DFT results

DFT-PBEsol gives the (100) surface of YNiSiN (space group P4/nmm) (3.6 Å film) a surface energy of 1.7 J/m^2.

PET-OMat-S (machine-learned potential) gives a (100) slab of tetragonal TiMnSb (space group #129) (10.2 Å film) a surface energy of 1.4 J/m^2.

DFT-r2SCAN gives a (11-20) slab of hexagonal DyCd2 (space group #191) (4.9 Å film) a surface energy of 0.9 J/m^2.

EAM (force field) gives a (110) slab of tetragonal Fe5Co4 (space group #139) (11.9 Å film) a surface energy of 1.7 J/m^2.

r2SCAN+SOC predicts that the (001) surface of K2TeBr4I2 (space group C2/m) (6.4 Å film) (remark: doubtful: it includes the strain energy of another functional's geometry) has a surface energy of 0.1 J/m^2.

MACE-MPA-0 (machine-learned potential) predicts that the (001) surface of Ti2TaW2Mo4 (space group C2/m) (6.7 Å film) has a surface energy of 2.7 J/m^2.

DFT-PBEsol predicts that the (10-11) surface of V2WMo2 (space group R-3m) (10.8 Å film) has a surface energy of 3.5 J/m^2.

HSEsol gives a (101) slab of tetragonal Hf3Zn2In (space group #123) (11.7 Å film) (remark: doubtful: it includes the strain energy of another functional's geometry) a surface energy of 2.0 J/m^2.